Task: estimate the DFT (r2SCAN) result for hcp Y.
Answer: G-modulus 28 GPa and Young's modulus 69 GPa
When it is measured, the shear modulus is 25.5 GPa (α) and the Young's modulus is 63.5 GPa (hexagonal).

Q: What does DFT (r2SCAN) give for Ga2AlP3 (I-4m2, tetragonal)?
A: The G-modulus is 56 GPa and the Young's modulus is 138 GPa.

Q: What does r²SCAN+rVV10 give for Na2Zn2Se3 (C2/c, monoclinic)?
A: The G-modulus is 19 GPa and the Young's modulus is 49 GPa.

Q: What does DFT (PBEsol) give for V3Sb4 (C2/m, monoclinic)?
A: The G-modulus is 61 GPa and the Young's modulus is 153 GPa.

Task: estimate the r²SCAN+rVV10 result for Cu2ZnGeTe4 (I-4).
Answer: G-modulus 27 GPa and Young's modulus 70 GPa

Task: estimate the DFT (r2SCAN) result for Pt7SnSi2 (I4/mmm, tetragonal).
Answer: G-modulus 68 GPa and Young's modulus 185 GPa

Q: What does DFT (r2SCAN) give for Sc3Ga5O12 (Ia-3d, cubic)?
A: The G-modulus is 86 GPa and the Young's modulus is 223 GPa.

Task: estimate the DFT (PBEsol) result for KCaFe4P4 (P4/mmm, tetragonal).
Answer: G-modulus 57 GPa and Young's modulus 138 GPa

Task: estimate the DFT (r2SCAN) result for AgMn31N32 (I4/mmm, tetragonal).
Answer: G-modulus 121 GPa and Young's modulus 304 GPa

Task: estimate the r²SCAN+rVV10 result for ordered Ga0.75Al0.25N (Pm, monoclinic).
Answer: G-modulus 118 GPa and Young's modulus 296 GPa

Q: What does r²SCAN+D4 give for AlSiTe3 (P-31m, trigonal)?
A: The G-modulus is 17 GPa and the Young's modulus is 43 GPa.

Q: What does r²SCAN+rVV10 give for LiCuIn2Te4 (I-4, tetragonal)?
A: The G-modulus is 16 GPa and the Young's modulus is 42 GPa.

Task: estimate the DFT (r2SCAN) result for Sr3Au8Sn3 (Pnnm, orthorhombic).
Answer: G-modulus 23 GPa and Young's modulus 62 GPa

Q: What does DFT (r2SCAN) give for Sr3LaMn2O8 (Amm2, orthorhombic)?
A: The G-modulus is 78 GPa and the Young's modulus is 198 GPa.

Task: estimate the DFT (r2SCAN) result for BeCdSn2As4 (I-42m).
Answer: G-modulus 35 GPa and Young's modulus 89 GPa

Q: What does DFT (r2SCAN) give for TiNb4Mo3 (Im-3m, cubic)?
A: The G-modulus is 32 GPa and the Young's modulus is 91 GPa.